According to transition-state theory on ωB97M-V//r2SCAN+rVV10, the reaction O-W(NtBu)2(NMe2)* + H2O → O-W(NtBu)2(OH)* + HNMe2 (co-reactant's ligand exchange; following O-H* + W(NtBu)2(NMe2)2 → O-W(NtBu)2(NMe2)* + HNMe2; the grafted W is bonded to one O of the surface) on alpha-cristobalite SiO₂ (101) surface, single silanol coverage 4.9 /nm² (1.63 nm² slab cell) (remark: r2SCAN+rVV10 missed its lab check on barriers; the products lie above the transition state) has a log rate (base 10, s⁻¹ per free site) with the gas at 1 Torr as the initial state, at 100 °C of 1.4, a log rate (base 10, s⁻¹ per free site) with the gas at 1 Torr as the initial state, at 200 °C of 1.3, a log rate (base 10, s⁻¹ per free site) with the gas at 1 Torr as the initial state, at 300 °C of 1.2, a log rate (base 10, s⁻¹ per free site) with the gas at 1 Torr as the initial state, at 400 °C of 1.2, a log10(k/s⁻¹) from the adsorbed state at 100 °C of 4.1 and a log10(k/s⁻¹) from the adsorbed state at 200 °C of 5.7.

At the transition-state theory on rev-vdW-DF2//r2SCAN+rVV10 level, the etch step (*Si)3Si• + CF3I(g) → (*Si)3SiI + CF3(g) (the dangling bond taking I from CF3I) on H-terminated Si(111) (one H per surface Si atom) (periodic slab with a lateral area of 1.15 nm²) (remark: r2SCAN+rVV10 missed its lab check on barriers; a barrierless path may exist; semilocal DFT tends to lower or remove radicals' barriers) shows a log10 of the rate of passage through the TS in s⁻¹ per free site from the gas-phase reactant at 1 Torr and 25 °C of 3.2, a log10 of the rate of passage through the TS in s⁻¹ per free site from the gas-phase reactant at 1 Torr and 250 °C of 2.6, a log10 of the rate of passage through the TS in s⁻¹ per free site from the gas-phase reactant at 1 Torr and 600 °C of 2.4, a log10(k/s⁻¹) for barrier crossing from the adsorbed state at 25 °C of 9.5, a log10(k/s⁻¹) for barrier crossing from the adsorbed state at 250 °C of 10.9 and a log10(k/s⁻¹) for barrier crossing from the adsorbed state at 600 °C of 11.6.